[RPBE] hexagonal YPt2Pb [P6_3/mmc, hexagonal], compare: mixture: volume calculated with the RPBE functional = 22.10 Å³ per atom, RPBE enthalpy of formation ΔHf at 0 K = -0.752 eV per atom
[r2SCAN+rVV10] tetragonal Mn3CrTe4 [I-42m, tetragonal] (remark: the magnetic order is undecided): magnetic moment per atom = 0.00 μB/atom
[r2SCAN] α-gallium oxyhydroxide [Pnma, orthorhombic]: mass density = 5.20 g/cm3, ΔE vs. competing phases = -13 meV atom⁻¹, E_coh = 4.44 eV per atom [measured: density = 5.23 g/cm³ (orthorhombic, 298 K)]
[r2SCAN] tetragonal FeNiPd2 [I4/mmm, tetragonal]: volume per atom = 13.3 Å³ per atom